DFT results

Task: estimate the r2SCAN result for Sn on Si's site next to interstitial O in alpha-quartz SiO2 [P3221] (charge -2).
Answer: O Bader charge (one atom, 1.0 Å from the defect center) -1.51 e, O Bader charge (one atom, 2.0 Å from the defect center) -1.42 e, O Bader charge (one atom, 2.2 Å from the defect center) -1.47 e, Si Bader charge (one atom, 2.2 Å from the defect center) 3.21 e, O Bader charge (one atom, 2.7 Å from the defect center) -1.48 e and O Bader charge (one atom, 2.8 Å from the defect center) -1.48 e

Task: estimate the r2SCAN on r2SCAN+rVV10 geometries result for a surface O atom (bonded to H and 2 Al; donating an H bond to O; 2.4 Å below the adsorbate-free surface's top heavy atom) beside adsorbed atomic O on a-Al₂O₃ (7.2 OH/nm²) (0.90 nm⁻² coverage) (remark: one small patch, and a learned potential made the glass; the surface is metastable, as it has a lower form; at best metastable, as a reacted form is lower; a bond of the surface opens).
Answer: Bader effective charge of oxygen in the ground state -1.55 e and QTAIM charge of O in the presence of the core hole, including the hole's charge -0.88 e

Q: What does r2SCAN give for C on O's site in monoclinic HfO2 [P21/c] (charge +4, on the O site with 3 Hf at 2.04 to 2.14 Å)?
A: The O Bader charge (one atom, 2.8 Å from the defect center) is -1.31 e, the Hf Bader charge (one atom, 2.9 Å from the defect center) is 2.60 e, the O Bader charge (mean of 2 atoms, 2.9 Å from defect centre) is -1.32 e, the Hf Bader charge (one atom, 3.2 Å from the defect center) is 2.61 e, the O Bader charge (one atom, 3.2 Å from the defect center) is -1.35 e and the O Bader charge (one atom, 3.6 Å from the defect center) is -1.33 e.

Q: What does r2SCAN give for a Ga–Mg defect pair (Ga_Zn–Mg_Zn) in monoclinic IGZO [P2/m] (Ga and Zn ordered in rows, charge +1, atom: O with 3 Ga at 1.86 to 2.37 Å and 1 Mg at 1.99 Å, 1.9 Å from the defect)?
A: The ground-state partial charge on oxygen from Bader analysis is -1.38 e and the Bader charge difference Δq of O (defective minus pristine crystal) is -0.08 e.